Computed values

hybrid DFT (HSE06) run on RbAgO (I4/mmm, tetragonal) finished: computed lowest direct bandgap = 2.85 eV
hybrid DFT (HSE06) run on RbAlF₄ (P4/mbm, tetragonal) finished: computed lowest direct bandgap = 9.80 eV
hybrid DFT (HSE06) run on CeRuTe (F-43m) finished: computed lowest direct bandgap = 0.92 eV
r2SCANh run on K3ZnPH2 (Cm) finished: computed lowest direct bandgap = 2.06 eV, volumetric mass density = 2.13 g/cc
r2SCANh run on KNa(NO₃)₂ (Cc, monoclinic) finished: computed lowest direct bandgap = 5.00 eV, volumetric mass density = 2.28 g/cc, decomposition energy ΔEd (compound minus competing phases) = 12 meV per atom
DFT (r2SCAN) run on LaBi₂O₄I (P4/mmm, tetragonal) finished: computed lowest direct bandgap = 1.99 eV
hybrid DFT (HSE06) run on ZrTiN₂I₂ (Pmm2, orthorhombic) finished: computed lowest direct bandgap = 1.30 eV
hybrid DFT (HSE06) run on Na₂Li₃AuSb₂ (P6₃/mmc, hexagonal) finished: computed lowest direct bandgap = 1.07 eV
HSE06+D3 run on As₂Se₂S (Cc, monoclinic) finished: computed lowest direct bandgap = 1.77 eV, volumetric mass density = 4.74 g/cc, decomposition energy ΔEd (compound minus competing phases) = 52 meV per atom
PBE+U run on Co2Mn3F10 (C2/m) finished: computed lowest direct bandgap = 3.21 eV
hybrid DFT (HSE06) run on KSbO3 (R-3) finished: computed lowest direct bandgap = 4.59 eV
r2SCAN+U run on ZnMnF₄ (P2₁/c, monoclinic) finished: computed lowest direct bandgap = 3.26 eV